{"formula": "Cu3PtY4", "sg": "Pmm2", "xc": "DFT (r2SCAN)", "Re(ε) at 633 nm": -8.8, "absorptive part ε2 of the complex permittivity for 633 nm light": 11}
{"formula": "SrLa2Se4", "sg": "Pnma", "xc": "hybrid DFT (HSE06)", "calculated min. direct gap [eV]": 2.22, "calculated Eg (with SOC) [eV]": 2.15}
{"formula": "AlIr2Mg2", "sg": "Immm", "xc": "DFT (r2SCAN)", "optical reflectivity R at 450 nm [%]": 51, "optical reflectivity R at 550 nm [%]": 55, "optical reflectivity R at 633 nm [%]": 56, "optical reflectivity R at 650 nm [%]": 55}
{"formula": "SnVO5P", "sg": "P-1", "xc": "r2SCAN+U shifted to the HSE06 gap", "static refractive index n(0)": 2.02, "optical dielectric constant": 4.09, "index of refraction n for 589 nm light": 2.13, "long-wavelength birefringence": 0.054, "Δn(589 nm)": 0.140, "photon energy hν at the 1 per micron onset of direct absorption [eV]": 2.37}